According to r2SCAN + transition-state theory with a kT/h prefactor, Si dangling bond back-bonded to two Si and one O near the interface of the HfO2/SiO2/Si(001) stack (0.5 Å into the Si from interface 4, the lower (001) face of Si against SiO2, total charge 0, reaction: Si-H + HCl → Si-Cl + H2) (remark: one path at one site in one model; not checked against measurements) has a log10 kf (kf in s⁻¹, ZPE-corrected) at 125 °C of 1.8, a log10 kf (kf in s⁻¹, ZPE-corrected) at 400 °C of 6.6, a common logarithm of the zero-point-corrected back-reaction rate in s⁻¹ at 125 °C of -2.8 and a common logarithm of the zero-point-corrected back-reaction rate in s⁻¹ at 400 °C of 3.9. According to HSE06 + transition-state theory with a kT/h prefactor, a dangling orbital on nitrogen bridging two Si atoms close to where nitrided SiO2 meets the (001) face of silicon (1.9 Å into the amorphous SiO2 from interface 2, total charge 0, reaction: N-H → bare N + H on a nearby anion) (remark: one path at one site in one model; not checked against measurements) has a log10 kf (kf in s⁻¹, ZPE-corrected) at 125 °C of -24.9, a log10 kf (kf in s⁻¹, ZPE-corrected) at 400 °C of -9.2, a common logarithm of the zero-point-corrected back-reaction rate in s⁻¹ at 125 °C of 6.4 and a common logarithm of the zero-point-corrected back-reaction rate in s⁻¹ at 400 °C of 9.3.